Computed values

MgZn3Se4 [P-43m], point defect K_i, atomically ordered alloy by r2SCAN with HSE06 band edges (remark: a lower state may be missing; the carriers may be the host's own; a further charge may be stable) -> only stable charge state 1 e
monoclinic HfO2(-111) hydroxylated to 2.3 bridged and 2.3 terminal OH groups/nm², surface O atom (bonded to Hf, and to Ga of the adsorbate; accepting an H bond from O; level with the adsorbate-free surface's top heavy atom) beside the adsorbed product of the step O-H* + Ga(NMe2)3 → O-Ga(NMe2)2* + HNMe2, adsorbate coverage of 0.76 per nm² by PBEsol ΔSCF on r2SCAN+rVV10 geometries (remark: its lab check passed, but had no case like this; the product may have lower forms) -> O 1s binding energy (referenced to the vacuum level of the adsorbate-free surface, calibrated to one measured line) 534.86 eV, O 1s BE shift from the substrate signal -0.49 eV
loss of one O atom from adsorbed CCHCHCHO to the Pt(111) surface, leaving CHCHCHC* and O* by rev-vdW-DF2 (remark: this method missed its lab check) -> activation energy from the adsorbed reactant 1.57 eV
Ni [Fm-3m], Si on Ni's site at the 1/2⟨110⟩ edge dislocation, Burgers vector 1/2⟨110⟩, line along ⟨112⟩, glide plane (111), one defect per 8.7 Å of line by RPBE -> nearest-neighbor distance of Si at the dislocation core 2.33 angstrom, Loewdin partial charge of the silicon atom at the dislocation core -0.63 e, Hirshfeld magnetic moment of Si at the dislocation core 0.05 μ_B, core-centre distance of the minimum-energy site 3.7 angstrom, excess Voronoi volume of its most stable site in the clean dislocation core -2.6 %
(110) face of silicon with every top atom singly terminated by hydrogen and a subsequent HF loading of 1.6 nm⁻², recoil ejection of F from the surface, primary knock-on atom F in the topmost position, 1 F–Si bond to the slab, directed along the normal toward vacuum, 1.25 nm² cell, 0 K by r2SCAN+rVV10 on r2SCAN geometries (remark: the same calculation in r2SCAN missed its lab check on differences between elements' cohesive energies) -> frozen-geometry removal energy E_rem of neutral F 6.60 eV
gaseous MoCl5(py), name: pentachloro(pyridine)molybdenum by ωB97M-V without VV10//ωB97X-D3(BJ) -> net dipole moment 7.06 D
Si3N4/Al0.25Ga0.75N system (polar Al0.25Ga0.75N orientations), N atom (bonded to 2 Al at 1.80 to 1.81 Å and 1 Ga at 1.84 Å; 0.0 Å from the defect's centre; 0.9 Å into the Al0.25Ga0.75N from the interface at the N face (000-1) of Al0.25Ga0.75N) at an N dangling bond (backed by two Al and one Ga) (charge -1; 0.9 Å into the Al0.25Ga0.75N from the interface at the N face (000-1) of Al0.25Ga0.75N) in a stack by HSE06 (remark: one small model of the interface) -> nitrogen partial atomic charge (IAO scheme, ground state) -1.07 e
Ga3AlP4 [P-43m], point defect La_Al, atomically ordered alloy by DD-RSH-CAM -> E_ZPL (electron capture, initial charge +1) 2.17 eV, Franck–Condon shift for electron capture at charge +1 0.29 eV, ⟨ħω⟩ (e⁻ capture, initial q = +1) 18 meV, lower bound on the Huang–Rhys factor S for electron capture in charge state +1 16.3, classical activation energy for non-radiative electron capture by a centre of charge +1 3.00 eV, vertical emission energy for radiative electron capture by the +1 state 1.88 eV